{"compound": "MgO", "space_group": "Fm-3m", "system": "N on O's site next to interstitial H, charge -1, spin 1/2, about Cs symmetry, nucleus: Mg with 1 H at 1.87 Å and 6 O at 2.07 to 2.19 Å, 1.87 Å from the atom with the most spin", "method": "r2SCAN on HSE06 geometries", "remark": "this charge is never the stable one; the isotropic part lacks core polarization", "²⁵Mg Fermi contact term a_iso [MHz]": 1.70, "anisotropic ²⁵Mg hyperfine coupling constant b (A∥ = a + 2b) [MHz]": -0.69}